| Crystal | System | Theory | Remark | ΔH_298 with respect to the isolated reactants [kJ/mol] |
|---|---|---|---|---|
| pre-reactive complex for MoCl$_{5}$ + cyclo-(OSiH$_{2}$OSiH$_{2}$OSiH$_{2}$) → Mo(OSiH$_{2}$OSiH$_{2}$OSiH$_{2}$Cl)Cl$_{4}$ (gas phase) | doublet; second reactant: a molecular model of a siloxane ring of three Si; surface modeled: silica | PBE0-D3(BJ)//ωB97X-D3(BJ) | not checked against measurements | -40.3 |
| entrance-channel complex of the protolysis MoCl$_{4}$(g) + HN(CH$_{3}$)$_{2}$(g) → Mo(N(CH$_{3}$)$_{2}$)Cl$_{3}$(g) + HCl(g) | triplet | PW6B95-D3(BJ)//ωB97X-D3(BJ) | not checked against measurements | -114.4 |
| Al(CH$_{3}$)$_{2}$Cl···SiH$_{3}$ pre-reaction complex for gas-phase abstraction leading to Al(CH$_{3}$)$_{2}$ + SiH$_{3}$Cl | doublet | r2SCAN-D4//ωB97X-D3(BJ) | not checked against measurements | -36.2 |
| pre-reaction complex of the gas-phase protolysis GaF$_{3}$ + HCl → GaClF$_{2}$ + HF | singlet | ωB97M-V//ωB97X-D3(BJ) | not checked against measurements | -45.3 |
| intermediate of the gas-phase reaction HN(CH3)2 + Si(OH)3(Si(OH)3) → SiH(OH)3 + Si(OH)3(N(CH3)2) | singlet, whose only reacting bonds are the old H-N and the new Si-N; second reactant: a molecular model of an oxygen vacancy, which is an Si-Si bond; surface modeled: silica | r2SCAN-D4//ωB97X-D3(BJ) | not checked against measurements | 19.8 |
| reactant complex of the gas-phase abstraction Ir(EtCp)(cod) + OH → Ir(cyclo[C(CH2CH2)CHCHCHCH])(cod) + H2O | doublet; cod: 1,5-cyclooctadiene | PW6B95-D3(BJ)//ωB97X-D3(BJ) | not checked against measurements | -58.7 |
| reactant complex of the gas-phase reaction HfCpCl3 + Si(OH)(OSiH3)3 → HfCp(OH)Cl2 + SiCl(OSiH3)3 | singlet; second reactant: a molecular model of a lone silanol; surface modeled: silica | r2SCAN-D4//ωB97X-D3(BJ) | not checked against measurements | -54.2 |
| reactant complex of the gas-phase abstraction Ru(EtCp)(dmpd) + H → Ru(cyclo[C(CHCH3)CHCHCHCH])(dmpd) + H2 | doublet; dmpd: 2,4-dimethylpentadienyl | PW6B95-D3(BJ)//ωB97X-D3(BJ) | not checked against measurements | -1.2 |